According to optB88-vdW+U, trigonal SrFeCr2O8 (P-3m1) (uniaxial [11-20] strain of +2%) has a maximum site-projected spin moment of 3.673 μ_B.

According to SevenNet-0 (machine-learned potential), rhombohedral Mg2YSbO6 (R3) has an elastic constant C44 of 76.24 GPa, a Poisson's ratio from the Hill-averaged bulk and shear moduli of 0.285, a polycrystalline longitudinal elastic wave velocity vl of 6.978 km/s, a transverse sound velocity vt of the polycrystalline aggregate of 3.829 km/s and a θD from the mean sound velocity of 553.0 K.

At the PET-OMat-S (machine-learned potential) level, tetragonal Pd9InSn2 (P4/mmm) shows a frequency of the lowest Γ-point optical mode (negative values denote imaginary frequencies) of 60.96 cm⁻¹.

According to rVV10, trigonal HfWS2Te2 (P3m1) has a V/N of 24.4 Å^3/atom.

According to r²SCAN+rVV10, La4NiPt3Sn2 (Cm) (+2% biaxial strain in the (010) plane, other dimensions held) has a DOS within ~0.2 eV of EF of 0.665 states/eV per atom.

At the DFT (r2SCAN) level, trigonal Cd2Mg2Se3Te (P3m1) shows an onset energy of strong light absorption (abs. coeff. 10/μm) of 3.145 eV, a R(589 nm) of 20.00 %, a n(589 nm) of 2.614, an imaginary part of the refractive index at 589 nm of 0.086, a n(193 nm) of 1.936 and an imaginary part of the refractive index at 193 nm of 1.776.

At the DFT (r2SCAN) level, cubic In3S4 (Fd-3m) ((001) in-plane biaxial strain of -1%) shows a DOS within ~0.4 eV of EF of 0.327 states/eV per atom and a mean in-plane stress (negative in compression) of -0.541 GPa.

At the BEEF-vdW level, trigonal Y2CI2 (P-3m1) shows an elastic constant C33 of 26.11 GPa, an elastic constant C44 of 4.22 GPa and a Poisson's ratio from the Hill-averaged bulk and shear moduli of 0.267.

According to DFT (r2SCAN), rhombohedral AlB6As7 (R3) has a Hill shear modulus of 109.6 GPa, a VRH Young's modulus of 255.1 GPa, an elastic constant C11 of 281.4 GPa, an elastic constant C12 of 52.48 GPa and an elastic constant C13 of 42.55 GPa.

At the PBE0 level, monoclinic ordered GeS0.25Se0.75 (Pm) (uniaxial [010] strain of +1%) shows a calculated direct band gap of 2.319 eV.

According to rVV10, monoclinic TiVPt2Se8 (P2/m) has a V/N of 22.2 Å^3/atom.

At the rSCAN level, tetragonal TaFeGa5 (P4/mmm) shows a calculated bandgap of 0.00 eV.

At the PET-MAD-S 1.6 (machine-learned potential) level, trigonal Co2AgCuAl6 (P3m1) shows a V/N of 14.6 Å^3/atom.

According to DFT (PBEsol), trigonal Mn2Rh3Sb (P-3m1) has a DOS within ~0.2 eV of EF of 0.601 states/eV per atom, a spin polarisation in the vicinity of the Fermi level of -6.95 %, a maximum site-projected spin moment of 3.750 μ_B, a MAE per atom (> 0 for easy axis) of 0.025 meV per atom, a MAE per unit volume (positive for easy-axis anisotropy) of 0.278 MJ/m³ and an orbital magnetic moment of the most magnetic element of 0.021 μ_B.

At the DFT (PBEsol) level, hexagonal Mn3SnGe2 (P6/mmm) shows an elastic constant C44 of 79.42 GPa, a Poisson's ratio from the Hill-averaged bulk and shear moduli of 0.243, a polycrystalline longitudinal elastic wave velocity vl of 5.822 km/s, a transverse sound velocity vt of the polycrystalline aggregate of 3.390 km/s and a θD from the mean sound velocity of 449.9 K.

At the GW (G₀W₀@HSE06) level, monoclinic Cs2Hg2Br2I3Cl (Pm) (uniaxial [001] strain of +1.6%) (remark: doubtful: the cell may not be fully relaxed) shows a calculated direct band gap of 4.378 eV.